Simulation summary

A (001) slab of tetragonal Rb2PdH2 (space group I4/mmm) (12.7 Å slab) was studied in DFT-PBEsol, where its theoretical E_gap equals 1.1 eV.
P substituting for Mo in scheelite-type BaMoO4 (space group I41/a) (1 in 4) was studied in DFT-r2SCAN, where its net magnetic moment of the simulation cell (spin only) equals 1 μ_B and its largest local magnetic moment (spin contribution) equals 0.190 μ_B.
A (0001) slab of hexagonal RhAl3 (space group P6_3/mmc) (3.9 Å slab) was studied in DFT-PBEsol, where its N(E) within ~0.2 eV of E_F equals 1.467 states/eV per atom.
Pd8In2Bi (space group Cmmm) was studied in DFT-r2SCAN, where its N(E) within ~0.4 eV of E_F equals 0.395 states/eV per atom.
Within DFT-PBEsol, tetragonal ScFe4Ga4Al4 (space group I4/mmm) is found to have a N(E) within ~0.4 eV of E_F of 0.575 states/eV per atom, a DOS spin polarization near E_F of -23.98 %, a Voigt–Reuss–Hill shear modulus of 85.32 GPa, a VRH Young's modulus of 211.5 GPa, a C11 of 265.0 GPa and a C12 of 67.53 GPa.
A neutral native gallium interstitial in hexagonal BaZnGa (space group P-6m2) (24-atom cell, μ_i = μ_i(pure element)) was studied in DFT-r2SCAN, where its formation enthalpy equals 0.5 eV.
Within DFT-PBEsol, hexagonal niobium carbide (NbC) (space group P-6m2) is found to have a C33 of 723.2 GPa, a C44 of 47.19 GPa and a ν (Hill average) of 0.334. Measurements on NbC (Fm-3m) find a Poisson's ratio of 0.229.
A (100) slab of tetragonal ordered CuIn0.5Al0.5Se2 (space group I-42m) (8.5 Å slab) was studied in DFT-r2SCAN (remark: doubtful: it includes the strain energy of another functional's geometry), where its E_surf equals 0.8 J/m2.
Within DFT-PBEsol, a cobalt-for-iron substitution in a sheet of YFeF6 (25% Co doping) (remark: doubtful) is found to have a theoretical width of the largest electronic gap close to E_F of 0.940 eV.
TiZn2Al5 (space group P-1) was studied in BEEF-vdW, where its N(E) within ~0.4 eV of E_F equals 0.354 states/eV per atom.
A neutral Si vacancy in Zr3FeAl3Si2 (space group P31m) (27-atom cell, from the pure elements) was studied in DFT (LDA) (remark: doubtful: it includes the strain energy of another functional's geometry), where its formation enthalpy equals 2.7 eV.
Within PBEsol+DMFT, the (10-10) surface of Hf3Rh2NiGa3 (space group P-62m) (6.1 Å film) is found to have a max. long-lived d moment (PM state) of 0.074 μ_B, a maximum instantaneous local moment of a d shell of 1.220 μ_B and a mass enhancement factor of 1.040.
Within DFT (LDA), a (100) slab of tetragonal Ti2Co2Cu (space group P4/mbm) (6.7 Å slab) is found to have a N(E) within ~0.2 eV of E_F of 1.056 states/eV per atom.
A tellurium-for-sulfur substitution (site 2 of 3) in a sheet of HfPt2S3Se3 (sublattice concentration 1/9) was studied in r²SCAN+rVV10, where its ionisation energy equals 5.6 eV.
A neutral sulfur monovacancy (next to 1 Ag, 1 Y and 2 Zr) in orthorhombic YAgZrS4 (space group Imma) (28-atom cell, μ_i = μ_i(pure element)) was studied in DFT (LDA) (remark: doubtful: it includes the strain energy of another functional's geometry), where its formation enthalpy equals 3.9 eV.
Within DFT-PBEsol, Y3In3ZrTe8 (space group R-3m) is found to have a bulk modulus B_0 of 28 GPa.
A nickel-for-vanadium substitution in monoclinic TiVCl6 (space group C2/m) (sublattice concentration 1/4) was studied in r²SCAN+rVV10, where its net magnetic moment of the simulation cell (spin only) equals 1 μ_B and its largest local magnetic moment (spin contribution) equals 2.236 μ_B.
A zinc-for-aluminum substitution (site 2 of 3) in monoclinic ordered In0.4Al0.6P (space group Cm) (sublattice concentration 1/9) was studied in DFT-r2SCAN, where its length of lattice vector a equals 13.24 angstrom, its length of lattice vector b equals 3.973 angstrom, its c-axis lattice parameter equals 9.757 angstrom, its average distance from the dopant site to its 4 nearest neighbors equals 2.383 angstrom and its volumetric strain based on volume per atom equals -0.202 %.
Within DFT-r2SCAN, a molybdenum-for-silver substitution in orthorhombic Ag2HgSnSe4 (space group Pmn2_1) (sublattice concentration 1/8) (remark: doubtful) is found to have a substitutional energy of 1.5 eV.
Within HSE06+D3, a 2D slab of monoclinic BiSb3Se4Te2 (space group Cm) (3 monolayers) is found to have a nearest-neighbor distance averaged over all atoms of 2.796 angstrom.
Within DFT-r2SCAN, the (100) surface of Ca2CuFeO3Se (space group P4/nmm) (5.7 Å film) is found to have a N(E) within ~0.2 eV of E_F of 0.137 states/eV per atom and a largest local magnetic moment (spin contribution) of 3.787 μ_B.
Ag substituting for Ti in B2 TiRu (space group Pm-3m) (1 in 16) was studied in DFT-PBEsol, where its substitutional energy equals 2.8 eV.
monoclinic Ge2Te (space group P2_1/m) was studied in optB88-vdW, where its cell volume per atom equals 29 Å3/atom.
Within DFT-r2SCAN, a lead-for-indium substitution in 2H-indium arsenide (sublattice concentration 1/24) (remark: doubtful: the k-mesh, or the interpolation on it, may be too coarse) is found to have an average distance from the dopant site to its 4 nearest neighbors of 2.778 angstrom.